With PBEsol, we obtain for the (010) face of PtSr2I (space group P2_1/m) (8.9 Å thick film) a calculated bandgap of 0.00 eV. With MN12-SX, we obtain for Cu4ZnCdAl2Te8 (space group Amm2) a calculated bandgap of 0.00 eV. With HSE12s, we obtain for the (10-10) surface of AuCrTe2 (space group R-3m) (10.3 Å film) a calculated bandgap of 0.00 eV. Calculations on AlCdCu2Te4 (space group Fmm2) with LDA yield a calculated bandgap of 0.00 eV.